{"compound": "tetragonal hafnium(IV) oxide", "system": "Er-on-Hf substitution, in the growth that favours it most, with chemical potentials relative to the elements of -8.21 eV for Er and -9.07 eV for Hf", "method": "r2SCAN with HSE06 band edges", "remark": "the guest's 4f shell is frozen; not checked against measurements", "E_f(q = -1, E_F = E_VBM) [eV]": 2.71, "formation energy ΔE_f with the Fermi level at the center of the bandgap [eV]": -0.47}
{"compound": "rhombohedral germanium(II) telluride", "system": "Si-on-Ge substitution, in the growth that favours it most, with chemical potentials relative to the elements of -0.11 eV for Si and 0 eV for Ge", "method": "r2SCAN+rVV10 with HSE06 band edges", "remark": "not checked against measurements", "E_f(q = 0, E_F = E_VBM) [eV]": 0.68, "formation energy ΔE_f with the Fermi level at the center of the bandgap [eV]": 0.68}
{"compound": "α-quartz silicon(IV) oxide", "space_group": "P3221, No. 154", "system": "As-on-Si substitution, in the growth that favours it most, with chemical potentials relative to the elements of -1.51 eV for As and -6.86 eV for Si", "method": "r2SCAN with HSE06 band edges", "remark": "not checked against measurements", "E_f(q = +1, E_F = E_VBM) [eV]": -2.37, "E_f(q = 0, E_F = E_VBM) [eV]": 1.87, "E_f(q = -1, E_F = E_VBM) [eV]": 6.27, "formation energy ΔE_f with the Fermi level at the center of the bandgap [eV]": 1.53}
{"compound": "wurtzite ZnO", "space_group": "P63mc", "system": "interstitial Mo, in the growth that favours it most, with chemical potentials relative to the elements of -0.07 eV for Mo", "method": "r2SCAN with HSE06 band edges", "remark": "a lower state may be missing; the guest may have taken a host atom's site; an unsure finite-size correction; not checked against measurements", "E_f(q = +6, E_F = E_VBM) [eV]": -4.13, "E_f(q = +5, E_F = E_VBM) [eV]": -3.58}
{"compound": "WO3 (tungstia)", "space_group": "P21/c, No. 14", "system": "Ru-on-W substitution, with the pure elements as reservoirs", "method": "DFT-HSE06", "remark": "a lower state may be missing; a hybrid suits this metal reservoir poorly; not checked against measurements", "E_f(q = -3, E_F = E_VBM) [eV]": 12.99, "E_f(q = -4, E_F = E_VBM) [eV]": 15.93}
{"compound": "ZrSiO4", "space_group": "I41/amd", "system": "Sc on Zr's site, in the growth that favours it most, with chemical potentials relative to the elements of -8.22 eV for Sc and -9.29 eV for Zr", "method": "r2SCAN with HSE06 band edges + a polaron self-interaction correction", "remark": "not checked against measurements", "E_f(q = 0, E_F = E_VBM) [eV]": 2.17}
{"compound": "2H-molybdenum(IV) selenide", "system": "Zn interstitial defect, in the growth that favours it most, with chemical potentials relative to the elements of -0.52 eV for Zn", "method": "r2SCAN+rVV10 with HSE06 band edges", "remark": "a lower state may be missing; not checked against measurements", "E_f(q = +2, E_F = E_VBM) [eV]": 0.91, "E_f(q = +1, E_F = E_VBM) [eV]": 1.38, "E_f(q = 0, E_F = E_VBM) [eV]": 2.15, "formation energy ΔE_f with the Fermi level at the center of the bandgap [eV]": 2.08}
{"compound": "cubic strontium titanium trioxide", "system": "As-on-O substitution, in the growth that favours it most, with chemical potentials relative to the elements of -0.14 eV for As and -4.27 eV for O", "method": "r2SCAN with HSE06 band edges", "remark": "not checked against measurements", "E_f(q = +4, E_F = E_VBM) [eV]": -4.36, "E_f(q = +3, E_F = E_VBM) [eV]": -2.82, "E_f(q = +2, E_F = E_VBM) [eV]": -0.17, "E_f(q = +1, E_F = E_VBM) [eV]": 2.04, "E_f(q = 0, E_F = E_VBM) [eV]": 4.65, "E_f(q = -1, E_F = E_VBM) [eV]": 7.09}
{"compound": "zinc-blende boron monophosphide", "system": "F-on-P substitution, in the growth that favours it most, with chemical potentials relative to the elements of -3.91 eV for F and -0.7 eV for P", "method": "r2SCAN with HSE06 band edges", "remark": "not checked against measurements", "E_f(q = +1, E_F = E_VBM) [eV]": 4.18, "E_f(q = 0, E_F = E_VBM) [eV]": 5.02, "E_f(q = -1, E_F = E_VBM) [eV]": 6.75, "formation energy ΔE_f with the Fermi level at the center of the bandgap [eV]": 5.02}
{"compound": "HfZrO4 (hafnium zirconate)", "space_group": "P21, No. 4", "system": "F interstitial defect, an ordered alloy, with the pure elements as reservoirs", "method": "DFT-HSE06", "remark": "a lower state may be missing; the guest may have taken a host atom's site; not checked against measurements", "E_f(q = +3, E_F = E_VBM) [eV]": -3.13, "E_f(q = +2, E_F = E_VBM) [eV]": -2.77, "E_f(q = +1, E_F = E_VBM) [eV]": -2.23}
{"compound": "monoclinic gallium sesquioxide", "system": "Au-on-Ga substitution, on the 4i site with 6 O neighbours at a mean 2.00 Å, with the pure elements as reservoirs", "method": "DFT-HSE06", "remark": "not checked against measurements", "E_f(q = -2, E_F = E_VBM) [eV]": 13.72}
{"compound": "orthorhombic germanium(II) selenide", "system": "Mg-on-Ge substitution, in the growth that favours it most, with chemical potentials relative to the elements of -2.57 eV for Mg and 0 eV for Ge", "method": "r2SCAN+rVV10 with HSE06 band edges", "remark": "not checked against measurements", "E_f(q = 0, E_F = E_VBM) [eV]": 0.96, "E_f(q = -2, E_F = E_VBM) [eV]": 3.65, "formation energy ΔE_f with the Fermi level at the center of the bandgap [eV]": 0.96}
{"compound": "cubic scandium sesquioxide", "space_group": "Ia-3, No. 206", "system": "Cu-on-Sc substitution, on the 8a site with 6 O neighbours at a mean 2.12 Å, with the pure elements as reservoirs", "method": "DFT-HSE06", "remark": "a hybrid suits this metal reservoir poorly; not checked against measurements", "E_f(q = -2, E_F = E_VBM) [eV]": 14.88}
{"compound": "2H-tungsten(IV) sulfide", "system": "Zr-on-W substitution, in the growth that favours it most, with chemical potentials relative to the elements of -2.75 eV for Zr and -0.09 eV for W", "method": "r2SCAN+rVV10 with HSE06 band edges", "remark": "the defect may not keep this charge in a larger cell; not checked against measurements", "E_f(q = +1, E_F = E_VBM) [eV]": 2.31}
{"compound": "wurtzite GaN", "space_group": "P63mc", "system": "Li on Ga's site, in the growth that favours it most, with chemical potentials relative to the elements of -0.55 eV for Li and -0.27 eV for Ga", "method": "r2SCAN with HSE06 band edges", "remark": "not checked against measurements", "E_f(q = -2, E_F = E_VBM) [eV]": 6.39, "formation energy ΔE_f with the Fermi level at the center of the bandgap [eV]": 3.18}
{"compound": "cubic yttrium sesquioxide", "system": "Cu interstitial defect, in the growth that favours it most, with chemical potentials relative to the elements of 0 eV for Cu", "method": "r2SCAN with HSE06 band edges", "remark": "a lower state may be missing; the guest may have taken a host atom's site; not checked against measurements", "E_f(q = -1, E_F = E_VBM) [eV]": 8.48}
{"compound": "tetragonal barium metatitanate", "system": "B-on-Ti substitution, in the growth that favours it most, with chemical potentials relative to the elements of -5.17 eV for B and -8.24 eV for Ti", "method": "r2SCAN with HSE06 band edges", "remark": "the perfect host is probably unstable at 0 K; not checked against measurements", "E_f(q = +3, E_F = E_VBM) [eV]": 0.48, "E_f(q = +2, E_F = E_VBM) [eV]": 0.89, "E_f(q = -1, E_F = E_VBM) [eV]": 3.21, "formation energy ΔE_f with the Fermi level at the center of the bandgap [eV]": 1.56}
{"compound": "ZnTe", "space_group": "F-43m", "system": "La on Zn's site, in the growth that favours it most, with chemical potentials relative to the elements of -3.13 eV for La and -0.03 eV for Zn", "method": "r2SCAN+rVV10 with HSE06 band edges", "remark": "not checked against measurements", "E_f(q = +1, E_F = E_VBM) [eV]": 0.98, "formation energy ΔE_f with the Fermi level at the center of the bandgap [eV]": 2.14}
{"compound": "YAl3N4", "space_group": "Cm", "system": "interstitial Ru, an ordered alloy, in the growth that favours it most, with chemical potentials relative to the elements of 0 eV for Ru", "method": "r2SCAN with HSE06 band edges", "remark": "a lower state may be missing; not checked against measurements", "E_f(q = +1, E_F = E_VBM) [eV]": 2.39, "E_f(q = 0, E_F = E_VBM) [eV]": 4.25, "E_f(q = -1, E_F = E_VBM) [eV]": 6.83, "E_f(q = -2, E_F = E_VBM) [eV]": 9.70}
{"compound": "InAs (indium monoarsenide)", "system": "W interstitial defect, in the growth that favours it most, with chemical potentials relative to the elements of 0 eV for W", "method": "r2SCAN+rVV10 with HSE06 band edges", "remark": "a lower state may be missing; not checked against measurements", "E_f(q = +3, E_F = E_VBM) [eV]": 3.85, "E_f(q = +2, E_F = E_VBM) [eV]": 4.23, "formation energy ΔE_f with the Fermi level at the center of the bandgap [eV]": 4.49}
{"compound": "YAG (yttrium aluminium garnet)", "system": "W interstitial defect, with the pure elements as reservoirs", "method": "DFT-HSE06", "remark": "a lower state may be missing; a hybrid suits this metal reservoir poorly; not checked against measurements", "E_f(q = 0, E_F = E_VBM) [eV]": 11.44}
{"compound": "Si2ON2", "space_group": "Cmc21", "system": "interstitial Ru, with the pure elements as reservoirs", "method": "DFT-HSE06", "remark": "a lower state may be missing; a hybrid suits this metal reservoir poorly; not checked against measurements", "E_f(q = -2, E_F = E_VBM) [eV]": 13.53, "E_f(q = -3, E_F = E_VBM) [eV]": 20.03}
{"compound": "γ-InSe", "space_group": "R3m", "system": "Sn on Se's site, on the 3a site with 3 In neighbours at a mean 2.65 Å, in the growth that favours it most, with chemical potentials relative to the elements of -0.15 eV for Sn and -1.31 eV for Se", "method": "r2SCAN+rVV10 with HSE06 band edges", "remark": "not checked against measurements", "E_f(q = -1, E_F = E_VBM) [eV]": 2.48, "E_f(q = -2, E_F = E_VBM) [eV]": 3.61}
{"compound": "4H-SiC", "space_group": "P63mc", "system": "Ir on Si's site, on the 2b site with 4 C neighbours at a mean 1.89 Å, in the growth that favours it most, with chemical potentials relative to the elements of -0.87 eV for Ir and -0.59 eV for Si", "method": "r2SCAN with HSE06 band edges", "remark": "an unsure finite-size correction; not checked against measurements", "E_f(q = -3, E_F = E_VBM) [eV]": 14.22}